Computed values

α-cristobalite SiO$_2$(101) surface with 4.9 single silanol groups per nm², Cl atom (in C6H18ClInSbSi2; bonded to In; accepting an H bond from O) of the adsorbed product of the step O-InCl2* + Sb(SiMe3)3 → O-InCl(Sb(SiMe3)2)* + SiMe3Cl (earlier: InCl3 monomer binds at O-H and loses Cl as HCl), at a coverage of 0.61/nm²
functional: r2SCAN ΔSCF on r2SCAN+rVV10 geometries
remark: not checked against measurements; the product may have lower forms
initial-state contribution to the chlorine 2p3/2 chemical shift from chlorine bonded to indium in InCl$_3$ vapour: -0.62 eV

TiN(111) with a complete NH monolayer at the would-be N positions, Cl atom (bonded to Al; accepting 2 H bonds from N) of intact adsorbed AlMe2Cl, at a coverage of 1.08/nm²
functional: r2SCAN ΔSCF on r2SCAN+rVV10 geometries
remark: not checked against measurements; an idealized termination; a bond of the surface opens
initial-state part of the Cl 2p3/2 shift (relative to Cl bonded to Al in gaseous AlMe2Cl, after adding the adsorbate-free surface's work function): -2.25 eV